Simulation summary

At the LDA level, tetragonal ordered In0.75Al0.25P (P-4m2, tetragonal) shows a bulk modulus of 75 GPa.

According to PET-MAD-S 1.6 (machine-learned potential), orthorhombic WTiSi4 (Amm2, orthorhombic) (+2% uniaxial strain along [100]) has an energy relative to the unstrained cell of 2.188 meV/atom and a uniaxial stress, positive in tension of 2.232 GPa.

According to AM05, trigonal CoMnAsCl (P3m1, trigonal) (at 4 GPa) has a net moment of 0.63 μB per atom.

According to PBEsol, tetragonal Ti2HfN2O (I4mm, tetragonal) has a calculated band gap of 0.00 eV.

At the PBEsol level, hexagonal GaInO3 (P6_3/mmc, hexagonal) (at 3 GPa) shows a mean electron mass of 0.20 electron masses.

At the B3LYP level, cubic ScCs3Cl6 (Fm-3m, cubic) shows a calculated smallest direct gap of 5.993 eV.

According to WC, triclinic PbAgF6 (P-1, triclinic) (on the lattice of AgSnF6) (remark: doubtful: it relaxed to a cell whose proportions differ from the given one's by over 8%) has a density of states within about 0.2 eV of the Fermi level of 0.681 states/eV per atom.

According to r²SCAN, Zr3TiPt4Si4 (Pm) (+2% biaxial strain in the (001) plane, other dimensions held) (remark: doubtful: the average over energy may be far from the value at the Fermi level itself, and can even change the other way) has a density of states within about 0.4 eV of the Fermi level of 0.316 states/eV per atom.